## Si_Ti substitutional defect in the TiN(001)/m-HfO2(010)/TiN(001) heterostructure, in the electrode's outer plane at interface 1, at a site bonded to 5 N + 1 O, 9.4×10¹³ per cm²
LAK results
remark: one site in one model; only its sign was checked against measurements
ΔΦe, positive for increasing effective work function: -0.09 eV